Calculated properties

| Formula | Symmetry | System | Functional | Remark | Result | expt. |
|---|---|---|---|---|---|---|
| BC2As | Pmm2 | (100) plane strained biaxially by +2%, remaining dimensions unchanged | PBEsol | - | computed VBM–CBM gap 0.00 eV | - |
| SrHfO3 | Cmcm | -1% [100] uniaxial strain | PBE | - | cell length a 8.097 Å; b-axis lattice constant 8.283 Å; unit-cell edge length c 8.238 Å; ρ_calc 7.552 g/cm^3; average nearest-neighbor distance 2.189 Å; min. O–1NN distance 2.074 Å | unstrained SrHfO3 (orthorhombic perovskite, Pnma): density 7.6 g/cm³ |
| GeSi3O8 | P321 | P321 configuration, 12% heteroatomic pairs | PBE | - | mean atomic volume 16.8 A^3/atom | - |
| YNi2Si2 | I4/mmm | (001) plane strained biaxially by +2.25%, remaining dimensions unchanged | PBEsol | - | average nearest-neighbor distance 2.464 Å; min. Si–1NN distance 2.307 Å; distance from silicon to the furthest atom in its first coordination sphere 2.448 Å | - |
| La2Y2Lu2O9 | P3m1 | +2.4% strain along [0001], no Poisson relaxation | MACE-MPA-0 (machine-learned potential) | - | strain energy 4.146 meV per atom; stress along the uniaxial loading direction (positive for tension) 3.804 GPa | - |
| MnP-type NiSi | Pnma | - | GFN1-xTB (tight binding) | doubtful: it relaxed to a cell whose proportions differ from the given one's by over 8% | lowest zone-center optical phonon frequency (negative if imaginary) 71.91 cm^-1 | - |
| BaGaGeH | P3m1 | - | PET-OMat-S (machine-learned potential) | - | lowest zone-center optical phonon frequency (negative if imaginary) 101.5 cm^-1 | - |
| FePtSb | P-62m | under 2 GPa pressure | PBE | - | computed VBM–CBM gap 0.00 eV | - |
| YInAl2N4 | P2/m | - | GW (G0W0@PBE) | - | computed min. direct gap 2.262 eV | - |
| SnSi5C6 | Cm | - | r2SCAN | - | hole effective mass (harmonic mean over directions) 0.734 m_e | - |
| MgSiAs2 | Pna21 | - | SevenNet-l3i5 (machine-learned potential) | - | formation enthalpy -0.32 eV/atom | - |
| Mg2ZnO3 | P-3m1 | - | PBEsol | - | formation enthalpy -2.27 eV/atom | - |